First-principles data

Cs4OCl2 in C2/m, no. 12 | r2SCAN+rVV10 | mean Bader charge (Cs) 0.79 e | mean Bader charge (O) -1.47 e | mean Bader charge (Cl) -0.85 e
LaNI in C2/m, no. 12 | r2SCAN with spin–orbit coupling | valence spin splitting 0.00 meV | valence spin splitting coefficient α 0.00 eV Å | conduction spin splitting 0.00 meV | conduction spin splitting coefficient α 0.00 eV Å
Mg3Pt2Zn4 in P-3m1 | r2SCAN | unscreened plasma energy of free electrons 6.88 eV | least unscreened plasma energy over polarisations 5.86 eV | lowest plasmon 13.82 eV | plasmonic quality −ε1/ε2 at 633 nm 1.9 | sunlight absorbed by an opaque piece 27 % | daylight through a 10 nm film 53 %
C3H4N4 in P-1, no. 2 | r2SCAN+rVV10 | energy above hull 246 meV/atom | cohesive energy 4.66 eV/atom | density 1.60 g/cm³
ZnRhCrTi in F-43m, no. 216 | r2SCAN | plasma frequency 1.63 eV | rms Fermi velocity 5.12 ×10⁵ m/s | resistivity times mean free path 97.0 ×10⁻¹⁶ Ω m² | spin polarisation of current 100 %
MgRh3Sn2 in Cmmm | r2SCAN | states at the Fermi level per eV per atom of its element (Rh 4d) 0.36 | states at the Fermi level per eV per atom of its element (Sn 5s) 0.050 | states at the Fermi level per eV per atom of its element (Sn 5p) 0.19
VGaMgO4 in P4_1, no. 76 | r2SCAN+U | energy above hull 33 meV/atom | density 4.69 g/cm³
CuRu5Ta2B2 in P4/mbm, no. 127 | r2SCAN | states at the Fermi level 0.62 per eV per atom
HgSr2P2 in Cmc2_1, no. 36 | r2SCAN with spin–orbit coupling | valence spin splitting 0.00 meV | valence spin splitting coefficient α 0.28 eV Å | conduction spin splitting 0.00 meV | conduction spin splitting coefficient α 0.12 eV Å
ordered Ta0.5Nb1.5Se3 in P6_322, no. 182 | r2SCAN | field gradient Vzz (Ta) -2.97 ×10²¹ V/m² | field gradient's asymmetry (Ta) 0.00 | quadrupole coupling size (Ta) 227 MHz | highest NQR line (Ta) 48.7 MHz | field gradient Vzz (Se) 4.04 ×10²¹ V/m² | field gradient's asymmetry (Se) 0.15
AlGa4Ni3La2 in P-4m2, no. 115 | r2SCAN | permittivity at 633 nm (ε1) -4.0 | permittivity at 633 nm (ε2) 15
YWC2 in Pnma | r2SCAN | electrons per atom (filled shells, Y 4d) 2.0 | electrons per atom (filled shells, W 5d) 4.6 | electrons per atom (filled shells, C 2p) 3.3 | band centre from the Fermi level (filled shells, C 2p) -3.64 eV